First-principles data

Ti₃AsSe₃ (P6₃/m), (0001) surface plane, 5.3 Å thick film; PBEsol; density of states within about 0.2 eV of the Fermi energy 0.895 states/eV per atom
TaNbWMo, (110) film, about 9 Å thick, with Co for the outermost Mo; PBEsol; density of states within about 0.2 eV of the Fermi energy 0.945 states/eV per atom
Ru3Ga2Al, (010) film, about 13 Å thick ({110} on the underlying cubic axes); WC; density of states within about 0.2 eV of the Fermi energy 1.013 states/eV per atom
Ba₃Al₂Sn₂ (Immm), (100) surface plane, 9.1 Å thick film; r2SCAN; density of states within about 0.2 eV of the Fermi energy 0.817 states/eV per atom
Ta₄Al₅ (I4/mmm), (110) surface plane, 12.5 Å thick film; r²SCAN-L; density of states within about 0.2 eV of the Fermi energy 0.469 states/eV per atom
Pt₅Ni₄, film with its surfaces parallel to the (001) planes, around 8 Å thick, {210} surface in the parent cubic setting, substitutional Cu on the outermost Ni sites; LDA; density of states within about 0.2 eV of the Fermi energy 1.532 states/eV per atom; spin polarization around the Fermi energy -26.24 %; maximum site-projected spin moment 0.556 μ_B
Hf8Si (I4/mmm), (100) surface, 13.9 Å film; r2SCAN; density of states within about 0.2 eV of the Fermi energy 0.905 states/eV per atom
Ti₆CSb₂ (Fm3̄m), (111) surface plane, 19.1 Å thick film; LDA; density of states within about 0.2 eV of the Fermi energy 1.103 states/eV per atom
ScAg₂Zn (P4mm); HSE06; density of states within about 0.2 eV of the Fermi energy 0.474 states/eV per atom; mean carrier speed at the Fermi energy 5.194 10⁵ m/s
Sc₃Pt₂ (P3̄m1), (101̄0) surface plane, 15.7 Å thick film; SCAN+rVV10; density of states within about 0.2 eV of the Fermi energy 0.735 states/eV per atom
Rh2In5 (C2/m), (110) surface, 11.1 Å film; BEEF-vdW; density of states within about 0.2 eV of the Fermi energy 0.481 states/eV per atom
ZrWMoN2 (Cc), (010) surface, 10.4 Å film; vdW-DF-cx; density of states within about 0.2 eV of the Fermi energy 0.472 states/eV per atom
In2AlF6 (C2/m), (010) surface, 10.8 Å film; r²SCAN+D4; density of states within about 0.2 eV of the Fermi energy 0.052 states/eV per atom
Pt₂AgB (P2₁/m), (100) surface plane, 11.2 Å thick film; AM05; density of states within about 0.2 eV of the Fermi energy 0.322 states/eV per atom
Pt4NiCu5, (100) film, about 13 Å thick (on the ordered crystal's own axes), with Ag for the outermost Cu; r2SCAN; density of states within about 0.2 eV of the Fermi energy 0.507 states/eV per atom; spin polarization around the Fermi energy -21.86 %; maximum site-projected spin moment 1.023 μ_B
BaNiGe, film with its surfaces parallel to the (001) planes, thickness ≈ 8 Å, indices referred to the ordered cell; PBEsol; density of states within about 0.2 eV of the Fermi energy 0.869 states/eV per atom
SnZn₂Sb₂ (I4cm), (100) surface plane, 4.2 Å thick film; r2SCAN (remark: doubtful); density of states within about 0.2 eV of the Fermi energy 0.408 states/eV per atom
Sc5Fe (C2/m), (100) surface, 10.2 Å film; PBEsol; density of states within about 0.2 eV of the Fermi energy 1.355 states/eV per atom
YNi2Zn4, (100) film, about 10 Å thick (on the ordered crystal's own axes); HISS; density of states within about 0.2 eV of the Fermi energy 0.349 states/eV per atom
NbNi₃, film with its surfaces parallel to the (0001) planes, ~13 Å thick; vdW-DF; density of states within about 0.2 eV of the Fermi energy 0.510 states/eV per atom
LaTa2Fe3 (P4/mmm), (110) surface, 6.4 Å film; r²SCAN+rVV10; density of states within about 0.2 eV of the Fermi energy 0.906 states/eV per atom; spin polarization around the Fermi energy -13.31 %; maximum site-projected spin moment 2.464 μ_B
NbSiSb (P4/nmm); r²SCAN+SOC; density of states within about 0.2 eV of the Fermi energy 0.157 states/eV per atom
MgAgSn (I4/mmm), (110) surface plane, 4.5 Å thick film; N12; density of states within about 0.2 eV of the Fermi energy 0.306 states/eV per atom
Mg₂Rh₂Al (P4/mbm), (100) surface plane, 9.4 Å thick film; rMS-RPBEl; density of states within about 0.2 eV of the Fermi energy 0.437 states/eV per atom